Task: estimate the r2SCAN meta-GGA result for La2Rh6BC (space group Fm-3m, no. 225).
Answer: bulk modulus 184 GPa

Q: What does rigid-ion Morse (force field) give for Sr3NiO4 (space group R-3c, no. 167)?
A: The bulk modulus is 73 GPa.

Q: What does HSE03 give for Fr2AgGaF6 (space group Fm-3m, no. 225)?
A: The bulk modulus is 41 GPa.

Task: estimate the PET-OMAD-S+D3(BJ) (machine-learned potential) result for PbSi4C5 (space group I-4, no. 82).
Answer: bulk modulus 196 GPa